With RPBE//rev-vdW-DF2, we obtain for the CCHCH(O)CHCH ring adsorbed on W(110) (remark: the same calculation in rev-vdW-DF2 missed its lab check; some starts fell apart, so it may be short-lived) a formation energy (against H2O(g), CH4(g) and H2(g)) of 5.86 eV. With DFT-r2SCAN, we obtain for t-Hf₀.₅Zr₀.₅O₂ (space group P42/nmc) with 6.25% Al on cation sites, 1.56% compensating V_O and 3.12% uncompensated V_O, each per O site (no applied stress, one SQS realization with cell contents Hf₁₅Zr₁₅Al₂O₆₁) (remark: not checked against measurements; the tetragonal cell is distorted, and is tetragonal only on average; the atoms moved further after the cell was relaxed, which leaves some stress) a calculated band gap (counting any defect levels) of 1.38 eV. With HISS, we obtain for H interstitial near the interfaces of HfO₂ on SiO₂ on Si(110) (1.7 Å into the amorphous HfO2 from interface 3, the second interface of SiO2 with HfO2, bonded to 1 O at charge +1, bonded to 2 Hf at charge -1) (remark: one site in one model; one charge is only metastable; the same calculation in HSE06 missed its lab check) a transition level above valence band of Si (+1/0) of 3.83 eV, a transition level above valence band of Si (+1/-1) of 1.70 eV and a transition level above valence band of Si (0/-1) of -0.44 eV. Calculations on Mg on Al's site next to interstitial H in α-Al2O3 [R-3c] (charge 0, C1 symmetry, local vibrational mode: the highest of 3, mainly a stretch of O-H) with DFT-r2SCAN yield a share of the mode's kinetic energy (on the defect's H) of 0.94, a share of the mode's kinetic energy (on an O 1.00 Å from the defect's H) of 0.06 and an angle of the motion from the c axis (for the defect's H) of 39 degrees. With DFT-r2SCAN, we obtain for a Ga atom (neighbours O at 1.81, 1.84 and 1.88 Å; H at 1.59 Å; nearest metal Ga at 2.81 Å; 1.59 Å from the defect) at interstitial H (charge -1; as H on metal; nearest metals Ga at 1.6 Å, Ga at 2.1 Å, Zn at 3.3 Å, In at 3.3 Å and Ga at 3.3 Å) in amorphous InGaZnO4 (remark: such values missed their lab check; a learned potential made the glass; usually not the lowest form at this charge) a quadrupole coupling C_Q of ⁷¹Ga of 17.2 MHz and a field-gradient asymmetry η of 0.26. Calculations on a surface Ti atom (bonded to 5 O; 1.4 Å below the surface's top heavy atom; one of 6 alike) of bare rutile-phase TiO₂ (110) substrate with r2SCAN ΔSCF on r2SCAN+rVV10 geometries (remark: less sure for a transition metal in a compound) yield an initial-state part of the Ti 2p3/2 shift (relative to the substrate's own line) of -0.08 eV. With optB88-vdW//rev-vdW-DF2, we obtain for the elementary step CCN* + * → C2* + N* on C54-TiSi₂(111) with Si termination (remark: the same calculation in rev-vdW-DF2 missed its lab check; the surface itself rearranges; a much lower path may exist) an activation barrier from the adsorbed reactant of 1.23 eV. Calculations on the reaction AlMe3 → C3H8Al* + H* (by C-H scission; AlMe3 = trimethylaluminium) on clean Ru(0001) (surface cell area 1.01 nm²) with rev-vdW-DF2//r2SCAN+rVV10 (remark: r2SCAN+rVV10 missed its lab check on barriers; a lower path may exist) yield an activation barrier (from the adsorbed state) of 0.52 eV and a transition-state energy (relative to the separated reactants) of -1.29 eV. Calculations on the reaction MoO2Cl2 → MoO2Cl* + Cl* at a full inhibitor layer of butyl(dimethylamino)dimethylsilane (bound by SiMe2(nBu)(NMe2) → SiC8H20N* + ½ H2; 2.0 per nm²), less one molecule per cell, on clean Mo(110) (surface cell area 1.54 nm²) with optB88-vdW//r2SCAN+rVV10 (remark: not checked against measurements) yield a reaction energy (from the separated reactants to the adsorbed products) of -5.11 eV. With optB88-vdW//rev-vdW-DF2, we obtain for an adlayer of SiCl on Si-terminated IrSi(011) (axes b < a < c) (1.57 nm² cell) (remark: not checked against measurements; the surface itself rearranges; at best metastable in rev-vdW-DF2) a mean formation energy per adsorbate (10.8 per nm², against SiH4(g), HCl(g) and H2(g)) of -1.20 eV. With r2SCAN-D4//ωB97X-D3(BJ), we obtain for the gas-phase dissociation GeMe(OH)2 → Ge(OH)2 + CH3 (remark: not checked against measurements) a bond dissociation energy at 0 K of 0.98 eV. With DFT-PBEsol, we obtain for perovskite SrTiO₃ with 1 Al and 1 Nb both substituting for Ti per 8 formula units (minimum-energy configuration among those sampled, fully optimized, Pm symmetry, a ≤ b ≤ c in pseudocubic notation, monodomain, clamped-cell response at 0 K) (remark: the same calculation in r2SCAN+rVV10 missed its lab check; a very soft mode makes the permittivity uncertain along one axis; functionals disagree over twofold along one direction; the cell is polar, so this may be a frozen ferroelectric's response; omits the quantum motion that keeps real SrTiO3 non-polar) a lowest principal static permittivity of 103, a middle principal static permittivity of 118 and a highest principal static permittivity of 479. With DFT-r2SCAN, we obtain for a Ga atom (bonded to 4 O; 2.86 Å from the defect) at an O vacancy holding two H (charge +2; as one H on metal and a hydroxyl; the missing O was bonded to 2 Ga and 2 Zn; nearest metals Ga at 1.8 Å, Zn at 2.6 Å, Zn at 2.9 Å, Ga at 3.0 Å and Zn at 3.1 Å) in amorphous Ga-Zn mixed oxide with a molar Ga-to-Zn ratio of 1:1 (remark: such values missed their lab check; a learned potential made the glass) a quadrupole coupling C_Q of ⁷¹Ga of -16.9 MHz and a field-gradient asymmetry η of 0.74. Calculations on the etch step (*Si)2(*SiH)Si(NH2) + HF(g) → (*Si)2(*SiH)SiF + NH3(g) (HF replacing NH2) on Si(100)-(2×1), with one NH2 and one H on each dimer, and every NH2 on the same side of the row (1.18 nm² cell) with RPBE//r2SCAN+rVV10 (remark: r2SCAN+rVV10 missed its lab check on barriers) yield an activation barrier (from the adsorbed state) of 0.54 eV, a transition-state energy (relative to the separated reactants) of 0.05 eV and a reverse barrier (from the adsorbed products) of 0.98 eV. Calculations on the Si–N scission reaction between F⁻ and a water-solvated silicon nitride cluster (SiF₃-NHSiH₃) (1 further explicit water, etchant at 1 mol/L, associative path) with ωB97M-V/SMD//B3LYP-D4 (remark: this method missed its lab check; the change with temperature is unreliable; another path, with a much lower barrier, may be taken instead; with so few waters the separated reactants lie too high, so the etchant seems too reactive; ωB97M-V's Si-N barriers are far below those from measured etch rates) yield a Gibbs energy barrier at 80 °C (largest rise from the reactants or any minimum reached first) of 72.6 kJ/mol and a log10 of the Eyring rate per bond in s⁻¹ (80 °C, 1 mol/L of etchant) of 2.1. Calculations on the gas-phase dissociative ionization e⁻ + Al(OMe)2 → Al(OMe) + OCH3⁺ (rearranged) + 2 e⁻ with r2SCAN-D4//ωB97X-D3(BJ) (remark: not checked against measurements) yield a thermochemical threshold energy at 0 K of 10.23 eV. With ωB97X-D3(BJ), we obtain for the product complex of the gas-phase ligand exchange Ni(CH2CHCH2)Cp + SiH2Cl2 → NiCpCl + SiH2ClCH2CHCH2 (spin singlet) an entropy at 298 K and 1 bar relative to the separated reactants of -176.1 J/(mol K) and a total Hirshfeld charge on the first reactant's atoms of 0.25 e. Calculations on an In atom (neighbours O at 2.08, 2.15, 2.19, 2.23, 2.30 and 2.32 Å; nearest metal Ga at 3.17 Å; 4.19 Å from the defect) at an O vacancy (charge +1; the missing O was bonded to 1 In and 2 Zn; nearest metals Zn at 1.8 Å, In at 1.8 Å, Zn at 1.9 Å, Ga at 3.5 Å and Ga at 3.7 Å) in a-InGaZnO (In:Ga:Zn = 1:2:1) with HSE06 on r2SCAN geometries (remark: not checked against measurements; a learned potential made the glass; this method's Ga and In couplings were 30 to 70% too small in two measured radicals; the isotropic part lacks core polarization; this form is never the stable one in HSE06) yield an isotropic ¹¹⁵In hyperfine coupling of 138 MHz, a principal ¹¹⁵In hyperfine value (smallest in size) of 134 MHz, a principal ¹¹⁵In hyperfine value (middle in size) of 134 MHz and a principal ¹¹⁵In hyperfine value (largest in size) of 146 MHz. With transition-state theory on r2SCAN+rVV10 (no better than guessing on published processes), we obtain for the initial uptake of tricarbonyl(trimethylenemethane)ruthenium after the inhibitor 3-hexyne (100 Pa; a full layer wherever it stays) on native molybdenum oxide, modeled as amorphous MoO₃ with 4.1 OH groups per nm², compared with amorphous SiO₂ with 4.1 OH groups per nm² (precursor partial pressure 10 Pa) (remark: this method missed its lab check on sticking probabilities; first steps on ideal surfaces, not a film's selectivity; one patch of a glass that a learned potential made; the reference surface relaxed to a lower form; the slab has a lower form; this approach missed its lab check on selectivity; uptake on oxidised Mo is rough) a log10 of the uptake rate on oxidised Mo over that on SiO2 (150 °C) of 2.5. Calculations on the splitting of the germanium model compound GeF₃-GeH₃ at the Ge-Ge bond by the OH⁻ anion in water (extra explicit waters: 3, etchant: 1 M, mechanism: associative) with ωB97M-V/C-PCM//B3LYP-D4 (remark: this method missed its lab check; ωB97M-V's barriers for Ge and SiGe are far above those from measured etch rates) yield a Gibbs energy barrier at 25 °C (largest rise from the reactants or any minimum reached first) of 128.2 kJ/mol and a log10 of the Eyring rate per bond in s⁻¹ (25 °C, 1 mol/L of etchant) of -9.7. With DFT-r2SCAN, we obtain for an O atom (of a hydroxyl; neighbours Ga at 1.86 Å (which has 4 O), Zn at 2.02 Å (5 O); H at 0.969 Å; 0.97 Å from the defect) at interstitial H (charge +1; as a hydroxyl; nearest metals Ga at 2.3 Å, Zn at 2.5 Å, Ga at 2.5 Å, Ga at 2.5 Å and Zn at 2.8 Å) in a-InGaZnO (In:Ga:Zn = 1:4:1) (remark: not checked against measurements; a learned potential made the glass; without the cell's charged background, about 0.2 eV higher per unit of positive charge; with the core hole its sign may differ) an initial-state O 1s binding-energy shift (relative to its element's mean in the defect-free film) of 0.71 eV and an initial-state O 1s binding-energy shift (relative to the same atom without the defect) of 1.34 eV. With HSE06 on r2SCAN+rVV10 geometries, we obtain for polar Pca2₁ Hf₀.₅Zr₀.₅O₂ containing Ca on 3.12% of cation sites together with compensating O-site vacancies on 1.56% of O sites (ε = +1% (biaxial), (001) film, Zr₁₆Hf₁₅CaO₆₃ SQS supercell, uniform P reversal along the tetragonal-mediated path) (remark: not checked against measurements; the tetragonal structure is no minimum here, so the path may pass by others) a switching barrier of 45.7 meV per formula unit. Calculations on a Ga atom (neighbours O at 1.88, 1.90, 1.92 and 2.29 Å; nearest metal Ga at 2.63 Å; 2.8 Å from the defect) with the most spin in its sphere at an O vacancy holding one H (charge 0; as H on metal; the missing O was bonded to 3 Ga; nearest metals Ga at 1.7 Å, Ga at 1.9 Å, Ga at 2.1 Å, Ga at 2.8 Å and Ga at 3.1 Å) in a-Ga₂O₃ with DFT-r2SCAN (remark: a learned potential made the glass; this form is never the stable one in HSE06) yield a net s spin on the atom (in its PAW sphere) of 0.122 electrons, a net p spin on the atom (in its PAW sphere) of 0.075 electrons and a net d spin on the atom (in its PAW sphere) of 0.012 electrons. With HISS, we obtain for a C interstitial in β-silicon nitride [P6₃/m] (spin magnetic moments of 1 and 0 μB in charge states -1 and -2, respectively, metastable in charge state -1) (remark: this method missed its lab check) a transition level above valence band (-1/-2) of 3.59 eV and a transition level below conduction band (-1/-2) of 3.03 eV. With r2SCAN-D4/SMD//B3LYP-D4, we obtain for the aqueous cleavage of the Si-Si bond of SiH-Si at a corner of a ten-atom cage cut from silicon and capped with H, as on a (111) face (a cluster model of silicon) by HF (microsolvated by 3 extra waters, 1 mol/L etchant, direct reaction without forming an adduct, not the most favorable path found) (remark: this method missed its lab check) a Gibbs energy barrier at 25 °C (largest rise from the reactants or any minimum reached first) of 130.1 kJ/mol. With r2SCAN+rVV10, we obtain for one NH3 molecule in a-SiCN:H with 21 at.% H (modeled as Si₄₆N₃₂C₂₆H₂₈) (min.-energy site, 1 cell, d(center–nearest atom) = 1.89 Å in pristine glass, min. contact d(H···H) = 1.30 Å) (remark: not checked against measurements; the glass is a bond-switching model; bonds of the glass change; for the intact gas, which may also react with the glass) a solution energy (from the free gas, negative if bound) of -0.59 eV and a zero-point correction to the solution energy of 0.14 eV. With r2SCAN+rVV10, we obtain for B on N's site beside a vacancy of N in free-standing monolayer h-BN (remark: such values missed their lab check) a transition level above valence band (+1/0) of 0.61 eV, a transition level relative to the vacuum level (+1/0) of -5.43 eV, a transition level above valence band (0/-1) of 3.49 eV and a transition level relative to the vacuum level (0/-1) of -2.55 eV. With HSE06 on r2SCAN+rVV10 geometries, we obtain for a free-standing (100) film of 3 cation layers cut from body-centred tetragonal (P42/mnm) GaN (indexed with a = 5.5 Å, b = 5.5 Å, c = 3.2 Å, no adsorbates) (remark: not checked against measurements; the k-mesh can miss a band edge) an electron affinity (from the bulk band edge, mean of both faces) of 3.10 eV. Calculations on gaseous SO2Br⁻ (singlet, anion of: bromodioxosulfur) with ωB97X-D3(BJ) yield a S-O distance (center to ligand) of 1.450 Å, a S-Br distance of 2.663 Å, a Br-S-O angle of 102 degrees and a O-S-O angle of 115 degrees. Calculations on the reaction Me-amd* + H2O* → HMe-amd* + OH* on Ni(111) (HMe-amd: N,N'-dimethylacetamidine, Me-amd: N,N'-dimethylacetamidinate) with harmonic transition-state theory on RPBE//rev-vdW-DF2 yield a log10 of the forward rate constant in s⁻¹ (200 °C, per site at unit coverages) of 4.8, a log10 of the forward rate constant in s⁻¹ (300 °C, per site at unit coverages) of 5.7, a log10 of the forward rate constant in s⁻¹ (400 °C, per site at unit coverages) of 6.3 and a log10 of the backward rate constant in s⁻¹ (300 °C, per site at unit coverages) of 11.4. Calculations on nitrogen substituting for oxygen in amorphous indium gallium oxide with In:Ga = 1:1 (on O site, pre-defect bond distances to Ga/In/In = 1.83/2.11/2.16 Å) with DD-PBE0 (remark: a learned potential made the glass; not checked against measurements, and a related check on crystals missed; one site in one model) yield a reaction energy of filling the O vacancy (negative if favourable) (from ½N2, charge 0 when empty and -1 when filled, Fermi level at the conduction band minimum) of -0.50 eV and a reaction energy of filling the O vacancy (negative if favourable) (from ½N2, charge +2 when empty and -1 when filled, Fermi level at the conduction band minimum) of -2.10 eV. Calculations on LaPd₂Ga₂ [P4/nmm] (r²SCAN geometry) with PBEsol + Boltzmann transport with a constant mean free path (remark: the same calculation in r2SCAN missed its lab check; a lower, magnetic state may exist; the mean Hall coefficient's sign depends on the scattering that is assumed; so anisotropic that a polycrystal's value can lie far from the mean) yield an ordinary weak-field Hall coefficient at 295 K (negative if electron-like) (field along a) of -2.21 ×10⁻¹⁰ m³/C, an ordinary weak-field Hall coefficient at 295 K (negative if electron-like) (field along c) of 0.646 ×10⁻¹⁰ m³/C and an ordinary weak-field Hall coefficient at 295 K (negative if electron-like) (averaged over directions) of -1.25 ×10⁻¹⁰ m³/C.